Formula  Space group  Case  Method  Minimum S–S nearest-neighbor distance [Å]  Shortest S–Al distance [Å]  Shortest S–Ni distance [Å]  Minimum Al–Al nearest-neighbor distance [Å]  Shortest Al–Ni distance [Å]  Minimum Ni–Ni nearest-neighbor distance [Å]
NiAl  No. 221  S randomly substituted for Al, 2.8 per 100 lattice sites, or 6% of the Al sites  DFT-PBEsol  3.04  2.63  2.20  2.77  2.42  2.75